Simulation summary

Ir(111) (clean surface), surface Ir atom (bonded to 9 Ir, and to Co of the adsorbate; level with the adsorbate-free surface's top heavy atom) beside the adsorbed product of the step CoCp(CO)2 → Co(C5H5)(CO)* + CO*, coverage 0.98 per nm² / r²SCAN on r²SCAN+rVV10 geometries (remark: the product may have lower forms) / Bader atomic charge q(Ir) in the electronic ground state: -0.12 e / Q_Bader of Ir (final state, incl. core-hole charge): -0.28 e